When the (001) surface of TiCoP (Pnma) (13.5 Å film) is calculated with r²SCAN, the surface energy is 2.83 J/m².